Simulation summary

| compound | symmetry | theory | volume [Å³/atom] |
|---|---|---|---|
| Cu₄CaBaO₄ | I-4m2 | DFT-PBE | 15 |